gaseous TiF4(PMe3), name: tetrafluoro(trimethylphosphine)titanium
functional: binary-encounter-Bethe (BEB) theory on G0W0 levels//ωB97X-D3(BJ)
remark: not checked against measurements
k_iz (Maxwellian, T_e = 2 eV): 2.1e-16 m³/s
k_iz (Maxwellian, T_e = 3 eV): 2.2e-15 m³/s
k_iz (Maxwellian, T_e = 5 eV): 1.8e-14 m³/s
k_iz (Maxwellian, T_e = 10 eV): 1.1e-13 m³/s

gaseous Sn(tBu)(NMe2)3, name: (tert-butyl)tris(dimethylamido)tin
functional: binary-encounter-Bethe (BEB) theory on G0W0 levels//ωB97X-D3(BJ)
remark: not checked against measurements
k_iz (Maxwellian, T_e = 2 eV): 1.6e-15 m³/s
k_iz (Maxwellian, T_e = 3 eV): 1.1e-14 m³/s
k_iz (Maxwellian, T_e = 5 eV): 6.2e-14 m³/s
k_iz (Maxwellian, T_e = 10 eV): 3.1e-13 m³/s

gaseous Re(O)Me, name: methyloxorhenium
functional: binary-encounter-Bethe (BEB) theory on G0W0 levels//ωB97X-D3(BJ)
remark: not checked against measurements
k_iz (Maxwellian, T_e = 2 eV): 6.4e-16 m³/s
k_iz (Maxwellian, T_e = 3 eV): 3.8e-15 m³/s
k_iz (Maxwellian, T_e = 5 eV): 2e-14 m³/s
k_iz (Maxwellian, T_e = 10 eV): 8.7e-14 m³/s

gaseous Cr(CO)5, name: pentacarbonylchromium
functional: binary-encounter-Bethe (BEB) theory on G0W0 levels//ωB97X-D3(BJ)
remark: not checked against measurements
k_iz (Maxwellian, T_e = 2 eV): 6.3e-16 m³/s
k_iz (Maxwellian, T_e = 3 eV): 3.8e-15 m³/s
k_iz (Maxwellian, T_e = 5 eV): 2.2e-14 m³/s
k_iz (Maxwellian, T_e = 10 eV): 1.1e-13 m³/s

gaseous RhCp2, name: bis(cyclopentadienyl)rhodium
functional: binary-encounter-Bethe (BEB) theory on G0W0 levels//ωB97X-D3(BJ)
remark: not checked against measurements
k_iz (Maxwellian, T_e = 2 eV): 2.9e-15 m³/s
k_iz (Maxwellian, T_e = 3 eV): 1.4e-14 m³/s
k_iz (Maxwellian, T_e = 5 eV): 6.4e-14 m³/s
k_iz (Maxwellian, T_e = 10 eV): 2.7e-13 m³/s

gaseous HfCl2(OH), name: dichloro(hydroxo)hafnium
functional: binary-encounter-Bethe (BEB) theory on G0W0 levels//ωB97X-D3(BJ)
remark: not checked against measurements
k_iz (Maxwellian, T_e = 2 eV): 5.5e-16 m³/s
k_iz (Maxwellian, T_e = 3 eV): 3.7e-15 m³/s
k_iz (Maxwellian, T_e = 5 eV): 2.1e-14 m³/s
k_iz (Maxwellian, T_e = 10 eV): 1e-13 m³/s

gaseous Mg(OMe), name: methoxomagnesium
functional: binary-encounter-Bethe (BEB) theory on G0W0 levels//ωB97X-D3(BJ)
remark: not checked against measurements
k_iz (Maxwellian, T_e = 2 eV): 8.1e-16 m³/s
k_iz (Maxwellian, T_e = 3 eV): 4.3e-15 m³/s
k_iz (Maxwellian, T_e = 5 eV): 2e-14 m³/s
k_iz (Maxwellian, T_e = 10 eV): 7.7e-14 m³/s

gaseous GeMe3(NEtMe), name: (ethylmethylamino)trimethylgermane
functional: binary-encounter-Bethe (BEB) theory on G0W0 levels//ωB97X-D3(BJ)
remark: not checked against measurements
k_iz (Maxwellian, T_e = 2 eV): 7.2e-16 m³/s
k_iz (Maxwellian, T_e = 3 eV): 5.4e-15 m³/s
k_iz (Maxwellian, T_e = 5 eV): 3.4e-14 m³/s
k_iz (Maxwellian, T_e = 10 eV): 1.8e-13 m³/s

gaseous ZrCl2(OMe), name: dichloro(methoxo)zirconium
functional: binary-encounter-Bethe (BEB) theory on G0W0 levels//ωB97X-D3(BJ)
remark: not checked against measurements
k_iz (Maxwellian, T_e = 2 eV): 6.1e-16 m³/s
k_iz (Maxwellian, T_e = 3 eV): 4.2e-15 m³/s
k_iz (Maxwellian, T_e = 5 eV): 2.5e-14 m³/s
k_iz (Maxwellian, T_e = 10 eV): 1.2e-13 m³/s

gaseous RuBr(CO)4, name: bromotetracarbonylruthenium
functional: binary-encounter-Bethe (BEB) theory on G0W0 levels//ωB97X-D3(BJ)
remark: not checked against measurements
k_iz (Maxwellian, T_e = 2 eV): 8e-16 m³/s
k_iz (Maxwellian, T_e = 3 eV): 5.4e-15 m³/s
k_iz (Maxwellian, T_e = 5 eV): 3.1e-14 m³/s
k_iz (Maxwellian, T_e = 10 eV): 1.5e-13 m³/s